HSE06 gives NiGa2Se4 [I-42m] a largest spin moment on one atom of 1.527 μB. HSE06 predicts that cubic Ba2RuInO6 [Fm-3m] (+0.5% biaxial strain in the (111) plane) (remark: not the ground state) has a largest spin moment on one atom of 1.831 μB, an energy relative to the unstrained cell of 0.631 meV/atom and a mean in-plane stress, positive in tension of 1.464 GPa. PBEsol+SOC predicts that DyYV2O8 [I-4m2] has a largest spin moment on one atom of 4.772 μB, a largest orbital moment on one atom, in size of 2.730 μB and an energy of mixing from YVO4 and DyVO4 in the I41/amd structure of 1.902 meV/atom. WC predicts that trigonal MoCdInF6 [P312] has a largest spin moment on one atom of 2.441 μB.